hybrid DFT (HSE06) predicts that a Hf vacancy in ferroelectric orthorhombic HfO2 (spin state with total moment 0 μB for defect charge -2 and 1 μB for defect charge -3, metastable form of the defect at charge -3) (remark: a lower electronic state was found; one charge is never the lowest (negative U); such values missed their lab check) has a relaxation energy (charge -2, from the geometry of charge -3) of 2.81 eV.